At the HSE level, InRh4Ti3 [C2/m, #12] shows a calculated band gap of 0.00 eV.

At the evGW0@r²SCAN level, GeTiO4 [Pmmm, #47] shows a calculated band gap of 3.66 eV.

According to HISS, PtAu4Ag [Cmc21] has a calculated band gap of 0.00 eV.

According to HISS, the ordered Sn0.5Ge0.25Si0.25 (100) surface [Ama2, #40] (H-terminated 8.5 Å slab) has a calculated band gap of 1.68 eV.

According to HSE, the Al5P2As2Sb (010) surface [Cm, #8] (thickness t = 8.0 Å) has a calculated band gap of 1.74 eV.

According to HSE06+D3(BJ), a sheet of TaHf2Se6 [C2/m, #12] (2-layer) has a calculated band gap of 0.00 eV.

At the AM05 level, Au3Rb5O2 [Pbam, #55] shows a calculated band gap of 0.70 eV.

According to HSEsol, HfNb2WN4 [P-6m2] has a calculated band gap of 0.00 eV.